{"compound": "Zr4Al2CN", "space_group": "P-3m1, No. 164", "system": "+2.4% biaxial strain in the (0001) plane", "method": "PET-OMAD-S (machine-learned potential)", "energy relative to the unstrained cell [meV/atom]": 14.56, "mean in-plane stress, positive in tension [GPa]": 5.661}